* InGaZnO4 quenched into the amorphous state at 3 K ps⁻¹, O atom (bonded to 1 Ga and 3 Zn at 1.89 to 2.06 Å), pristine, quenched model 1: r2SCAN (remark: such values missed their lab check; a learned potential made the glass; the sign means little, as η is near 1) quadrupole coupling C_Q of ¹⁷O 2.23 MHz, field-gradient asymmetry η 0.98